First-principles data

| formula | symmetry | case | functional | remark | result |
|---|---|---|---|---|---|
| *NH2NH → *NHNH + *H over Mo(321) | - | - | harmonic transition-state theory on RPBE//rev-vdW-DF2 | - | log10 kf(200 °C) in s⁻¹ 5.3; log10 kf(300 °C) in s⁻¹ 6.7; log10 kf(400 °C) in s⁻¹ 7.7; log10 of the reverse rate constant in s⁻¹ at 300 °C, per site at unit coverages -0.6 |
| gas-phase reaction Al(CH3CH(CH3)O)(CH3)2 + SiH3NHSiH3 → Al(N(SiH3)2)(CH3)2 + CH3CH(CH3)OH | - | second reactant: a molecular model of an imide bridge; surface modeled: silicon nitride | transition-state theory with Eckart tunneling on PW6B95-D3(BJ)//ωB97X-D3(BJ) | not checked against measurements; overstated, as the saddle lies below the reactants | log₁₀[k∞(100 °C)/(cm³ molec⁻¹ s⁻¹)] -14.3; log₁₀[k∞(200 °C)/(cm³ molec⁻¹ s⁻¹)] -14.1; log₁₀[k∞(300 °C)/(cm³ molec⁻¹ s⁻¹)] -14.4; log₁₀[k∞(400 °C)/(cm³ molec⁻¹ s⁻¹)] -14.7 |
| a free-standing (001) film of 6 cation layers cut from β (C2/m) Ga2O3 | - | indexed on a 12.2 × 3.0 × 5.8 Å cell, 2×1 cell, with 1 NH3 taken up on each face per 37 Å² cell | one-shot HSE06 on r²SCAN+rVV10 orbitals and geometries | not checked against measurements; sensitive to the arrangement of H; the k-mesh can miss a band edge | electron affinity from the bulk CBM, averaged over both surfaces 3.43 eV |
| gas-phase reaction Hf(CH3O)3Cp + SiH3NHSiH3 → Hf(N(SiH3)2)(CH3O)2Cp + CH3OH | - | second reactant: a molecular model of an imide bridge; surface modeled: silicon nitride | PW6B95-D3(BJ)//ωB97X-D3(BJ) | not checked against measurements; the saddle lies below the separated products | enthalpic barrier at 298 K from infinitely separated reactants along the singlet reaction path 23.2 kJ mol⁻¹ |
| hafnium mononitride | Fm-3m, no. 225 | dissolved Zn, rich limits from the elemental reference phases or the onset of spontaneous vacancy formation, neglecting secondary compound phases | RPBE on r²SCAN geometries | the same calculation in r2SCAN missed its lab check | equilibrium activation energy Q for diffusion via Hf vacancies in the Hf-rich limit, measured from its lowest-energy site 4.18 eV; equilibrium activation energy Q for diffusion via N vacancies in the Hf-rich limit, measured from its lowest-energy site 3.88 eV; equilibrium activation energy Q for diffusion via Hf vacancies in the N-rich limit, measured from its lowest-energy site 3.42 eV; equilibrium activation energy Q for diffusion via N vacancies in the N-rich limit, measured from its lowest-energy site 6.18 eV |
| amorphous oxide with a metal composition of In:Ga:Zn = 4:2:3 | - | O atom (bonded to 2 In, 1 Ga and 1 Zn at 1.92 to 2.20 Å), pristine structure from quench run 1 | r²SCAN with semicore states | such values missed their lab check; a learned potential made the glass | electric quadrupole coupling constant C_Q of the O-17 nucleus 2.03 MHz |
| 4H-silicon carbide | - | pair made of magnesium at the silicon position and a silicon-site vacancy, 4H polytype, charge +1, spin 3/2, on the quasi-cubic site of Si and the quasi-cubic site of Si, about C1 symmetry, nucleus: Si with 4 C at 1.83 to 1.90 Å, 1.83 Å from the atom with the most spin | r²SCAN on HSE06 geometries | a state with opposed spins is lower; the ground state is unsure; the isotropic part lacks core polarization | A_iso(²⁹Si) 11.2 MHz; axial spin-dipolar term b of the ²⁹Si A-tensor (A∥ = a_iso + 2b) 0.20 MHz |
| zirconium diboride | P6/mmm, no. 191 | AlB2 structure, sheared on the (10-11) plane in the [-12-10] direction, all other stresses zero | r2SCAN | - | ε⊥ (normal to the slip plane) at shear strain γ = 1.4% 0.0 %; ε⊥ (normal to the slip plane) at shear strain γ = 3.5% 0.1 %; ε⊥ (normal to the slip plane) at shear strain γ = 7% 0.3 %; ε⊥ (normal to the slip plane) at shear strain γ = 10.5% 0.8 %; ε⊥ (normal to the slip plane) at shear strain γ = 14% 1.4 %; ε⊥ (normal to the slip plane) at shear strain γ = 17.5% 2.2 % |
| gaseous RuHF | - | name: fluorohydridoruthenium | PBE0-D3(BJ)//ωB97X-D3(BJ) | the singlet is spin-contaminated, so the true gap may differ much; a ground state's spin is unsure | E(singlet) − E(quintet) 0.61 eV |
| wurtzite zinc(II) oxide | - | pair made of tin at the zinc position and a zinc-site vacancy, charge 0, atom: Sn with 5 O at 1.93 to 2.26 Å, part of the defect | HSE06 ΔSCF on r²SCAN geometries | such values missed their lab check, which had only other elements | Sn 3d core-level shift with respect to Sn_Zn in the +2 charge state -1.30 eV |
| am-SiO2 with a surface OH concentration of 4.1 per nm² | - | C atom (in C3H10N, which has no bond to the surface; bonded to 3 H and C) of reacted HNEtMe (turned into C3H10N (with H from the slab, with no bond to the surface)), surface concentration Γ = 0.69 nm⁻² | HSE06 ΔSCF on r²SCAN+rVV10 geometries | its lab check passed, but had no case like this; one small patch, and a learned potential made the glass; the surface is metastable, as it has a lower form; other products may be lower | binding energy Eb of the carbon 1s level with respect to the vacuum level of the surface without adsorbates (calibrated to one measured line) 290.93 eV |
| loss of one H atom from adsorbed NH3 to the Rh(111) surface, leaving NH2* and H*, at a NH precoverage of 6.0 per nm² | - | A = 1.01 nm² | harmonic transition-state theory on RPBE//rev-vdW-DF2 | - | log10 kf(200 °C) in s⁻¹ 1.2; log10 kf(300 °C) in s⁻¹ 3.2; log10 kf(400 °C) in s⁻¹ 4.6; log10 of the reverse rate constant in s⁻¹ at 300 °C, per site at unit coverages 6.2; log10 of the reactive uptake coefficient at 300 °C, excluding site blocking by the layer -12.6 |
| titanium disilicide | Fddd, no. 70 | manganese at the titanium position | optB86b-vdW on r²SCAN geometries | not checked against measurements | E_sol(Mn), μ_Mn = E_bulk(Mn), μ_Ti = E_bulk(Ti) 1.10 eV |
| divanadium nitride | P-31m, no. 162 | tungsten diffusion via vacancies, on the V sublattice, in a pair with one V vacancy | optB86b-vdW on r²SCAN geometries | not checked against measurements | solute–vacancy binding energy (positive = attractive) 0.27 eV |
| copper | Fm-3m, no. 225 | Ar trapped at a vacancy, Ar in 12-fold Cu coordination | r2SCAN | rough, from a coarse k-mesh | relaxation volume 15.2 Å³ |
| single Mn atom on freestanding pristine hexagonal bilayer SiO2 | - | - | rev-vdW-DF2 on r²SCAN+rVV10 geometries | the same calculation in r2SCAN+rVV10 missed its lab check | Eb at the lowest-energy site, relative to the free atom (positive = bound) 0.13 eV; transition-state energy relative to the isolated atom, for passage through the sheet 0.87 eV |
| amorphous InGaZnO4 (cooled at 270 K/ps) | - | O atom (bonded to 1 In and 3 Zn; 3.04 Å from the defect) at an O vacancy (charge 0; the missing O was bonded to 1 In, 2 Ga and 1 Zn; nearest metals In at 1.2 Å, Ga at 1.7 Å, Ga at 2.3 Å, Zn at 2.6 Å and In at 3.6 Å) | r2SCAN | such values missed their lab check; a learned potential made the glass | electric quadrupole coupling constant C_Q of the O-17 nucleus -2.18 MHz; asymmetry parameter η of the electric field gradient tensor 0.81 |
| WBr5* + SiH3* -> WBr4* + SiH3Br* on Si-terminated tetragonal WSi2 (112) | - | - | RPBE//rev-vdW-DF2 | this method puts whole depositions too far uphill; the surface itself rearranges | surface reaction energy ΔE, each adsorbate in its own cell 0.72 eV |
| yttrium-doped HfO2, monoclinic P21/c polymorph, 12.5% cation-site substitution, 3.12% of O sites vacant as compensation | - | zero stress, one Hf28Y4O62 special quasirandom structure (SQS) | r²SCAN+rVV10 | not checked against measurements | ΔE vs. Pca2_1 -19.7 meV per formula unit |
| perovskite SrTiO3 with 2 N substituting for O and 1 O vacancy per 4 formula units | - | stress-free P1 cell, most stable ordering found, pseudocubic frame with a ≤ b ≤ c, single-domain state at 0 K, strain held fixed | r²SCAN+rVV10 with PBEsol's Born charges and ε∞ | this method missed its lab check; the cell is polar, so this may be a frozen ferroelectric's response; omits the quantum motion that keeps real SrTiO3 non-polar | mean zero-frequency dielectric permittivity ε(0) 67.4; static k-value in the a direction 64.0; b-axis static k value 57.3; static permittivity parallel to the c axis 80.8 |
| bare Ir(111) | - | surface Ir atom (bonded to 9 Ir, and to N and Ta of the adsorbate; 0.2 Å above the adsorbate-free surface's top heavy atom) beside intact adsorbed Ta(NMe2)5, coverage 0.98 per nm² | PBEsol ΔSCF on r²SCAN+rVV10 geometries | its lab check passed, but had no case like this; partly dissociated, with a bond stretched by over 18% | Fermi-referenced Ir 4f7/2 XPS binding energy calibrated to a single measured peak 60.67 eV; ΔBE(Ir 4f7/2) vs. the substrate peak -0.14 eV |
| hydroxylated anatase TiO2(001), with 4.7 terminal OH per nm² | - | C atom (in C2H5S; bonded to 3 H and C) of the adsorbed product of the step OH* + EtSH → SEt* + H2O, coverage 0.78 per nm² | HSE06 ΔSCF on r²SCAN+rVV10 geometries | its lab check passed, but had no case like this; the real surface's full reconstruction is left out; the product may have lower forms | binding energy Eb of the carbon 1s level with respect to the vacuum level of the surface without adsorbates (calibrated to one measured line) 289.85 eV |
| wurtzite gallium(III) nitride | P6_3mc, no. 186 | nickel at the gallium position, charge 0, spin 3/2, about C3v symmetry, nucleus: Ga with 4 N at 1.94 to 1.96 Å, 3.17 Å from the atom with the most spin, mean of 3 alike, the higher in isotropic coupling's size of 2 such | HSE06 | the isotropic part lacks core polarization | principal value of A(⁶⁹Ga) closest to zero -1.97 MHz; intermediate-magnitude principal value of the ⁶⁹Ga hyperfine tensor -4.45 MHz; principal value of A(⁶⁹Ga) with the greatest magnitude -5.52 MHz |
| wurtzite CoO(0001) with 5.7 bridging OH per nm² (a model of cobalt's native oxide), carrying the product of MoCl5 → MoCl4* + Cl* | - | reaction MoCl4* + H2 → MoHCl3* + HCl, A = 1.40 nm², P = 10 Pa | transition-state theory on HSE06-D3(BJ)//r²SCAN+rVV10 | not checked against measurements; other bonds change too; the precursor's own reaction is doubtful | Ea,des of the gaseous product at 250 °C (Arrhenius) 0.99 eV; 250 °C desorption rate constant of the gaseous product, as log10(k/s⁻¹) 6.1 |